DFT results

KNaBeGeCl6 (space group R3) was studied in DFT (r2SCAN), where its B0 equals 15 GPa.

Within TM, a neutral O interstitial in ScPt7 (space group Fm-3m) (32-atom cell, Pt-rich) (remark: doubtful: it includes the strain energy of another functional's geometry) is found to have a formation enthalpy of 0.93 eV.

A slab model of the (001) surface of RuNb2 (thickness ~10 Å, V replacing the outermost Nb atoms) was studied in MS0, where its work function φ equals 3.86 eV.

Pt substituting for Ni in Hf3Fe2Ni (space group P4/mmm) (1 in 4) was studied in HISS (remark: doubtful: the average over energy may be far from the value at the Fermi level itself, and can even change the other way), where its electronic density of states near the Fermi level (within about 0.4 eV) equals 0.367 states/eV per atom.